gallium(III) phosphide, P_Ga, charge -1, spin 1/2, about C3v symmetry, nucleus: P with 3 Ga at 2.32 Å, 3.2 Å from the atom with the most spin by HSE06 hybrid DFT (remark: the isotropic part lacks core polarization) → ³¹P Fermi contact hyperfine constant 29.0 MHz, b(³¹P) (A∥ = a + 2b) 4.46 MHz